We ran SCAN on monoclinic Ta2K4Se9 (Pc) and found that its ΔH_f is -1.02 eV/atom.

When the (0001) surface of GaSCl (P-3m1) is calculated with r2SCAN+rVV10, the ionization energy is 7.97 eV.

When hexagonal Al2MnSi (P6_3/mmc) is calculated with r2SCAN, the largest local moment is 0.80 Bohr magnetons, the magnetization is 0.00 T, the absolute value of the spin polarization at E_F is 0.00 % and the ferromagnetic stabilization energy relative to the lowest competing magnetic order is -12 meV per magnetic atom.

When tetragonal Zn4CdHg3Se8 (P-4) is calculated with r2SCAN+rVV10, the G is 20 GPa and the Young's modulus of elasticity is 55 GPa.

We ran r2SCAN on the (100) surface of TaMoS4 (Pmma) and found that its E_surf is 0.04 J/m^2.

When CaIr2Si2 (I4/mmm) is calculated with r2SCAN, the G is 101 GPa and the Young's modulus of elasticity is 247 GPa.

When hexagonal Ta12Au2N11 (P6_3/mmc) is calculated with r2SCAN, the mass density is 15.60 g/cm^3, the energy relative to competing phases is 36 meV per atom, the cohesive energy per atom is 7.37 eV/atom and the total DOS at the Fermi energy is 0.06 per eV per atom.

When LaCu2Si2 (I4/mmm) is calculated with r2SCAN, the V/N is 17.0 Å3/atom.

We ran r2SCAN on hexagonal CuYLaPO2 (P6_3mc) and found that its G is 64 GPa and its Young's modulus of elasticity is 162 GPa.

We ran r2SCAN on rhombohedral Sn2Ta13C12 (R-3m) and found that its ΔH_f is -0.61 eV/atom.

We ran the study of doping limits (r2SCAN+rVV10, against HSE06's band edges) on hexagonal K2S2 (P-62m) and found that its p-type Fermi-level pinning energy above the valence-band maximum is -0.43 eV.

When orthorhombic AlBiO3 (Pmc2_1) is calculated with DD-RSH-CAM with spin-orbit coupling, the theoretical bandgap energy is 3.46 eV.